Within r2SCAN+rVV10, H2O adsorbed on a full inhibitor layer of ethanethiol (bound by EtSH → C2H5S* + ½ H2; 6.3 per nm²) on clean Ru(0001) surface (1.57 nm² supercell) is found to have a shortest H–S distance between the molecule and the surface (H in the molecule, S in the surface) of 2.32 Å and an adsorbate net charge from Bader analysis of -0.07 e.